tetragonal (P4mm) PbZr0.5Ti0.5O3(001) sandwiched between SrO-terminated SrNbO3(001) electrodes under short-circuit conditions, 17 cation planes thick, ending in (Zr,Ti)O2, ordered alloy, cubic perovskite SrNbO3 strained to fit the film, abrupt single-domain model, at the interface that the polarization points away from by r2SCAN+rVV10 (remark: not checked against measurements) => areal density of contacts between zirconium in the film and oxygen in the electrode 3.1 per nm², d_min(Zr_film–O_electrode) 2.35 Å, mean contact distance d(Zr_film–O_electrode) 2.35 Å, areal density of contacts between titanium in the film and oxygen in the electrode 3.1 per nm², d_min(Ti_film–O_electrode) 2.39 Å, mean contact distance d(Ti_film–O_electrode) 2.39 Å